Within rev-vdW-DF2, the elementary step CHCCHCCH* + O* → CHCCHCC* + OH* on Ru(0001) (remark: not checked against measurements) is found to have a reaction energy (each species adsorbed separately) of 0.80 eV.
the reaction cyclo[C(CH2CH3)(O)CHCHCHCHCH]* → CH3CH2C(O)CHCHCHCHCH* on Mo(110) was studied in RPBE//rev-vdW-DF2 (remark: not checked against measurements), where its reaction energy (each species adsorbed separately) equals -0.46 eV.
Within rev-vdW-DF2 on r²SCAN+rVV10 geometries, the reaction Si-N + H2O → Si-OH + H-N of one molecule with one Si-N bond in vitreous Hf2Si2O5N2 (at one 1.69 Å bond picked as typical, with the attacked Si bonded to 3 O and 1 N, and the leaving N to 2 Si and 1 Hf at angles of 121° and 139° to the bond) (remark: the same calculation in r2SCAN+rVV10 missed its lab check on reaction energies; a learned potential made the glass; other bonds change too; the search is unsure in glasses with a metal; the attacked bond doesn't fully break) is found to have a reaction energy (from the free gas and the empty glass, negative if favourable) of 0.33 eV.
O loss from HCHO* to give CH2* and O* on the Si-terminated (111) facet of CoSi2 already carrying 16.1 Si adatoms per nm² (supercell area of 1.12 nm²) was studied in optB88-vdW//rev-vdW-DF2 (remark: not checked against measurements), where its reaction energy (each species adsorbed separately) equals 0.24 eV.
the reaction Rh(acac)(cod)* → Rh(cyclo[CH2CH2CHCHCH2CHCHCH])(acac)* + H* on Rh(211) (acac: acetylacetonate, cod: 1,5-cyclooctadiene) was studied in optB88-vdW//rev-vdW-DF2 (remark: this method puts whole depositions too far uphill), where its reaction energy (each species adsorbed separately) equals -1.24 eV.
the reaction SiHF3* → SiHF2* + F* on Si-terminated C54-TiSi2(111) was studied in optB88-vdW//rev-vdW-DF2 (remark: not checked against measurements; a pose with a barely broken bond is lower), where its reaction energy (each species adsorbed separately) equals 0.11 eV.
The reaction [CH3O]* + Hf(NMe2)4 → NMe2* + [CH3O]Hf(NMe2)3 (Hf(NMe2)4 = tetrakis(dimethylamido)hafnium) at a full inhibitor layer of trimethoxy(propyl)silane (bound by Si(nPr)(OMe)3 → SiC5H13O2* + CH3O*; 1.7 per nm²), less one molecule per cell, on bare TiN(100) (1.78 nm² cell) was studied in optB88-vdW//r²SCAN+rVV10 (remark: not checked against measurements), where its reaction energy (from the separated reactants to the separated products) equals -0.05 eV.
The reaction O-H* + MoO2Cl2 → O-MoO2Cl* + HCl at a full inhibitor layer of CF3C2H4SH (bound by CF3C2H4SH + OH* → C3H4SF3* + H2O; 2.7 per nm²) on amorphous Al2O3 with 7.2×10¹⁴ OH/cm² (surface cell area 1.11 nm²) was studied in HSE06-D3(BJ)//r²SCAN+rVV10 (remark: not checked against measurements; one patch of a glass that a learned potential made; the slab has a lower form), where its reaction energy (from the separated reactants to the adsorbed products) equals -0.25 eV.
The reaction HfCp(NMe2)3 → C11H22HfN3* + H* (by C-H scission; HfCp(NMe2)3 = (cyclopentadienyl)tris(dimethylamido)hafnium) at a full inhibitor layer of ethanethiol (bound by EtSH → C2H5S* + ½ H2; 6.1 per nm²) on W(110) (clean surface) (surface cell area 1.48 nm²) was studied in r²SCAN+rVV10 (remark: not checked against measurements; a product has no bond to the surface, and might desorb), where its reaction energy (from the separated reactants to the adsorbed products) equals 0.48 eV.
Within r²SCAN+rVV10, the reaction O-H* + HfCp2Cl2 → O-Hf(C5H5)2Cl* + HCl (HfCp2Cl2 = dichlorobis(cyclopentadienyl)hafnium) at a full inhibitor layer of acetic acid (bound by AcOH + OH* → C2H3O2* + H2O; 3.4 per nm²) on amorphous SiO2 with 4.1×10¹⁴ OH/cm² (surface cell area 1.45 nm²) (remark: not checked against measurements; a spectator ligand has slipped on or left its metal; one patch of a glass that a learned potential made; the slab has a lower form) is found to have a reaction energy (from the separated reactants to the adsorbed products) of 0.91 eV and a reaction energy (from the separated reactants to the separated products) of 1.29 eV.
The reaction O-H* + Hf(NMe2)4 → O-Hf(NMe2)3* + HNMe2 (Hf(NMe2)4 = tetrakis(dimethylamido)hafnium) at a full inhibitor layer of hexanethiol (bound by HexSH + OH* → C6H13S* + H2O; 4.2 per nm²), less one molecule per cell, on amorphous HfO2 with 6.7×10¹⁴ OH/cm² (surface cell area 1.19 nm²) was studied in ωB97M-V//r²SCAN+rVV10 (remark: not checked against measurements; one patch of a glass that a learned potential made), where its reaction energy (from the separated reactants to the adsorbed products) equals 0.00 eV.